Calculated properties

Q: What does HSE06 give for Ir$_3$Ni$_4$ [Imm2, orthorhombic] (remark: doubtful: it includes the strain energy of another functional's geometry)?
A: The enthalpy of formation is 0.0 eV/atom.

Q: What does r2SCAN+D3(BJ) give for Sn2N2BrI [Pmm2]?
A: The enthalpy of formation is -0.3 eV/atom.